{"formula": "surface reaction CHNH2_ads → CHNH_ads + H_ads on single-crystal Ru(10-11)", "xc": "harmonic transition-state theory on rev-vdW-DF2", "remark": "this method missed its lab check on barriers", "200 °C forward rate constant, log10(k/s⁻¹)": 7.4, "300 °C forward rate constant, log10(k/s⁻¹)": 8.4, "400 °C forward rate constant, log10(k/s⁻¹)": 9.1, "log₁₀(k_−1/s⁻¹), reverse step, per site with θ = 1 for each reacting adsorbate, T = 300 °C": 0.4}
{"formula": "surface reaction CHCHCHCHCC_ads → CCHCHCHCC_ads + H_ads on single-crystal Mo(111)", "xc": "harmonic transition-state theory on rev-vdW-DF2", "remark": "this method missed its lab check on barriers", "200 °C forward rate constant, log10(k/s⁻¹)": 12.5, "300 °C forward rate constant, log10(k/s⁻¹)": 12.5, "400 °C forward rate constant, log10(k/s⁻¹)": 12.6, "log₁₀(k_−1/s⁻¹), reverse step, per site with θ = 1 for each reacting adsorbate, T = 300 °C": 6.4}
{"formula": "surface reaction CH3CHOH_ads → CH3COH_ads + H_ads on single-crystal Rh(111)", "xc": "harmonic transition-state theory on r2SCAN+rVV10//rev-vdW-DF2", "remark": "the same calculation in rev-vdW-DF2 missed its lab check on barriers; the slab's lower magnetic state isn't used", "200 °C forward rate constant, log10(k/s⁻¹)": 10.7, "300 °C forward rate constant, log10(k/s⁻¹)": 11.1, "400 °C forward rate constant, log10(k/s⁻¹)": 11.4, "log₁₀(k_−1/s⁻¹), reverse step, per site with θ = 1 for each reacting adsorbate, T = 300 °C": 5.8}
{"formula": "the reaction CH2CHCH* + O* → CH2CHC* + OH* on Ir(111)", "xc": "harmonic transition-state theory on optB88-vdW//rev-vdW-DF2", "remark": "the same calculation in rev-vdW-DF2 missed its lab check on barriers", "log10 of the forward rate constant in site⁻¹ s⁻¹ at 200 °C and unit coverages": 0.0, "log10 of the forward rate constant in site⁻¹ s⁻¹ at 300 °C and unit coverages": 2.3, "log10 of the forward rate constant in site⁻¹ s⁻¹ at 400 °C and unit coverages": 4.0, "log₁₀(k_−1/s⁻¹), reverse step, per site with θ = 1 for each reacting adsorbate, T = 300 °C": 3.1}